Ag₅Ba₂YS₆ [C2/m, No. 12]
functional: r²SCAN
average screening-induced shift of the sulfur 2p3/2 level: 0.48 eV